DFT results

HISS predicts that the (010) face of GaAl2As3 (space group Pmn2_1) (12.1-Å-thick slab) has an ionization potential of 5.84 eV.
HSE06 predicts that the (010) surface of TlCuTiTe3 (space group P21/m) (7.8 Å film) has an ionization potential of 5.30 eV.
HSE12 predicts that the (11-20) face of V4AgGaC2 (space group P-6m2) (5.8-Å-thick slab) has an ionization potential of 3.87 eV.
optB86b-vdW gives the (11-20) surface of InBiSe2 (space group R3m) (4.2 Å film) an ionization potential of 4.95 eV.
r2SCAN+rVV10 gives a free-standing 2D crystal of WO2Cl2 (space group Cc) (2-layer-thick film) an ionization potential of 8.37 eV.
HSE06 predicts that a film, in (100) orientation, of HfZrSn2S8 (around 12 angstroms thick, outermost sulfur swapped out for tellurium) has an ionization potential of 5.67 eV.
mTASK predicts that the (11-20) surface of Cd3S2Te (space group P3m1) (10.7 Å film) has an ionization potential of 5.55 eV.
WC predicts that the (110) surface of AgBiSF2 (space group Cmcm) (11.0 Å film) has an ionization potential of 5.98 eV.